DFT results

According to HSE06@PBE, rhombohedral WSTe (No. 160) has a calculated E_gap of 0.87 eV.
According to PBEsol, a trigonal CdZnS2(11-20) slab (No. 156) (7.9 Å thick layer) has a calculated E_gap of 2.13 eV.
At the HSE06 level, rock-salt LiH shows a calculated E_gap of 4.00 eV.
According to HSE06@PBE, an orthorhombic MgCdSe2(010) slab (No. 31) (8.5 Å thick layer) has a calculated E_gap of 2.98 eV.